Computed values

RuTi (Pm-3m), Rh on Ru's site, rich limits set by the pure elements or spontaneous vacancies, ignoring other compounds | r²SCAN (remark: not checked against measurements) | solution energy of Rh under Ru-rich conditions, relative to bulk Rh -0.02 eV | solution energy of Rh under Ti-rich conditions, relative to bulk Rh -1.71 eV
Si0.5Ge0.5(100)-(2×1), with one H on each dimer atom, reaction Si-H* + Sn(NMe2)4 → Si-Sn(NMe2)3* + HNMe2 (ligand exchange on a hydrogen-ended surface), 1.22 nm² cell | rev-vdW-DF2//r2SCAN+rVV10 (remark: not checked against measurements; one random arrangement of the alloy) | reactant adsorption energy (negative if bound) -0.59 eV | energy of the separated products relative to the separated reactants -0.82 eV | best-site reaction energy including product desorption, from separated reactants to separated products (best of the sites found) -1.14 eV | reaction energy excluding product desorption (separated reactants to adsorbed products) -0.71 eV
amorphous Ga-Zn oxide (Ga:Zn = 1:5), Zn atom (bonded to 5 O at 1.93 to 2.14 Å), defect-free, quenched sample 3 | HSE06 on r2SCAN geometries (remark: such values missed their lab check; a learned potential made the glass) | ⁶⁷Zn NMR quadrupolar coupling parameter C_Q 6.8 MHz
B1 magnesium oxide, pair made of Na at the Mg position and Ti at the Mg position, spin-1/2 center with charge 0, near-Cs symmetry | HSE | spin population summed over all Mg atoms 0.01 electrons | spin population summed over all Na atoms 0.00 electrons | spin population summed over all O atoms 0.10 electrons | spin population summed over all Ti atoms 0.89 electrons
O vacancy near the interface of a-SiO2 on ML MoS2, site with bonds to 2 Si in the amorphous SiO2 layer, 3.5 Å from interface 2, EF at the top of the monolayer MoS2 valence band, with respect to O2 molecules | r2SCAN+rVV10 (remark: one site in one model; not checked against measurements) | E_f (q = 0) 6.03 eV
acac dissociation from adsorbed Rh(acac)(CO)2 into Rh(CO)2* + acac* on B-precovered Rh(211) (11.2 B/nm²), 1.78 nm² cell, acac: acetylacetonate | optB88-vdW//rev-vdW-DF2 (remark: the same calculation in rev-vdW-DF2 missed its lab check on clean surfaces' barriers; no saddle, and the path may rise further) | top of the proposed energy profile, with the gas-phase reactant as the zero of energy -2.48 eV
ScF3 bulk (Pm-3m), etch reaction ScF3(s) + Htfac(g) → ScF2(tfac)(g) + HF(g) (tfac = trifluoroacetylacetonate) | RPBE//r2SCAN+rVV10 (remark: only r2SCAN+rVV10 has a lab check's verdict) | energy of the overall reaction per atom removed 1.90 eV
cleavage of the Ga–O bond by H3PO4 in water for the GaF2(H2O)-OGa(OH)2(H2O) cluster model of Ga2O3, 3 additional explicit water molecules, 1 M etchant, alternative to the lowest pathway found, incoming group binds to the metal first | ωB97M-V/SMD//B3LYP-D4 (remark: this method missed its lab check; the metal has fewer neighbors than in many solids, so may react far more easily than its film; the metal may hold too few waters; ωB97M-V's barriers on metals are below measured ones; forms with a further bridge, which can be much lower, were left out) | largest free energy barrier at 25 °C measured from the reactants or any preceding minimum 41.3 kJ/mol
hexagonal SiC (silicon carbide) (P6_3mc), C vacancy at the Si core of the basal 90° Shockley partial, 4H polytype, Burgers vector 1/3⟨1-100⟩, line along ⟨11-20⟩, glide plane (0001), core structure: glide set, with the single-period reconstruction, one defect per 12.3 Å of line | HSE06 on r2SCAN geometries (remark: the same calculation in r2SCAN missed its lab check in Si; may include the metastable core's own relaxation) | segregation energy from the bulk (charge state +2) to the dislocation core (charge state 0), Fermi level at mid-gap, sign chosen so that positive means attraction 2.59 eV | defect–dislocation interaction energy at defect charge q = +2, with attraction counted as positive 1.67 eV | defect–dislocation interaction energy at defect charge q = +1, with attraction counted as positive 2.28 eV | defect–dislocation interaction energy at defect charge q = 0, with attraction counted as positive 2.86 eV | defect–dislocation interaction energy at defect charge q = -1, with attraction counted as positive 3.30 eV
Al2O3(1-102) (α phase, clean surface), ordered monolayer of the sulfonic acid C10H5F17O3S (R-SO3H → RSO3* + H*, R = 1H,1H,2H,2H-perfluorodecyl, H* on a surface anion), packing density 2.05 molecules/nm², 1 per supercell | optB88-vdW on rev-vdW-DF2 geometries (remark: this kind of calculation missed its lab check; such changes were mostly too negative) | coating-induced vacuum level shift without band bending 0.06 eV
In_2/θ-TaN(0001) with 1 ML NH occupying the next N sites, most stable structure located, not reacted with the substrate | GGA-PBEsol (remark: the same calculation in r2SCAN+rVV10 missed its lab check; an idealized termination) | energy per atom to break the cluster up completely into isolated adatoms on the surface -0.12 eV | detachment energy of one atom to an isolated adatom -0.24 eV | Eb/n relative to isolated gas-phase atoms (positive = bound) 1.89 eV
w-aluminum nitride, Sr at the Al position, charge +1, spin 1, about Cs symmetry, nucleus: Sr with 5 N at 2.28 to 2.90 Å, part of the defect, 2.3 Å from the atom with the most spin | HSE (remark: the isotropic part lacks core polarization) | smallest-magnitude principal value of the ⁸⁷Sr hyperfine tensor -14.3 MHz | ⁸⁷Sr A-tensor principal component (second largest in magnitude) -26.4 MHz | principal HFCC A(⁸⁷Sr), greatest in magnitude -38.9 MHz